PBEsol ΔSCF on r²SCAN+rVV10 geometries predicts that a surface Ni atom (bonded to H, 6 Al and 4 Ni, and to Al of the adsorbate; level with the adsorbate-free surface's top heavy atom) beside intact adsorbed AlHMe2 on bare NiAl(110) (coverage 1.08 per nm²) (remark: its lab check passed, but had no case like this; partly dissociated, with a bond stretched by over 18%) has a core-level Ni 2p3/2 binding energy (from the Fermi level, calibrated to one measured line) of 853.21 eV and a core-level Ni 2p3/2 binding-energy shift (relative to the substrate's own line) of 0.34 eV. r²SCAN ΔSCF on r²SCAN+rVV10 geometries predicts that a surface Ni atom (bonded to 5 Si, and to C of the adsorbate; 0.2 Å above the adsorbate-free surface's top heavy atom) beside reacted Mo(CO)6 (split into C5MoO5 (on Ni and Si) and CO (on Ni)) on bare NiSi(010), in the setting Pnma, whose b is the shortest axis (coverage 0.89 per nm²) (remark: its lab check passed, but had no case like this; the thin slab distorts; the surface is metastable, as it has a lower form; its calibration, in a metal, may not carry over; other products may be lower) has a core-level Ni 2p3/2 binding energy (from the Fermi level, calibrated to one measured line) of 853.48 eV.